First-principles data

At the r²SCAN level, the 10 O atoms (those within 4 Å of the defect) at an O vacancy (charge 0; the missing O was bonded to 1 In and 3 Zn; nearest metals Zn at 1.6 Å, In at 1.6 Å, Zn at 2.3 Å, Zn at 3.0 Å and Zn at 3.1 Å) in low-density amorphous InGaZnO4 (4.75 g/cm³) (remark: not checked against measurements; a learned potential made the glass; includes a lasting rearrangement of the glass) shows a mean initial-state ΔEB(O 1s) relative to the same atoms with no defect of 0.05 eV.